When triclinic Pd₄S₄SeTe₃ (P1, No. 1) is calculated with LDA (remark: doubtful: it includes the strain energy of another functional's geometry), the mixing energy relative to PdSeS and PdTeS in the Pca21 structure is 20.33 meV atom⁻¹.